Calculated properties

At the r2SCAN meta-GGA level, Ni<sub>7</sub>Ti [P-6m2] shows an absorption of a small sphere in water (400 to 700 nm) of 11 μm²/μm³ and an absorption of a small sphere in water (700 to 1350 nm) of 4.0 μm²/μm³.